{"compound": "B5F3Ga6O15", "space_group": "#176", "method": "r2SCAN with spin–orbit coupling", "valence spin splitting [meV]": 0.00, "valence spin splitting coefficient α [eV Å]": 0.00, "conduction spin splitting [meV]": 0.00, "conduction spin splitting coefficient α [eV Å]": 0.00}